First-principles data

[derived from HSE06, and from the study of self-trapping (r2SCAN+rVV10, with the carrier's self-interaction removed), with any spin-orbit correction] MgO: theoretical band gap, with any spin-orbit shift, less the depth of the self-trapped hole's level = 5.55 eV
[DD-r2SCANH with spin-orbit coupling] AuLiS (Fddd): excess of the least direct gap over the band gap by DD-r2SCANH = 0.00 eV